Simulation summary

## In2CrAlO6 (space group R3), mercury substituting for aluminum (Hg_Al), 1 in 4
r2SCAN+rVV10 results
calculated widest gap in the density of states around EF: 1.222 eV
calculated ε(lowest unoccupied) − ε(highest occupied): 0.000 eV

## H4CdCN2OCl2 (space group P-1), sulfur substituting for oxygen (S_O), 1 in 4
r2SCAN+D3(BJ) results
calculated widest gap in the density of states around EF: 3.551 eV
calculated ε(lowest unoccupied) − ε(highest occupied): 3.551 eV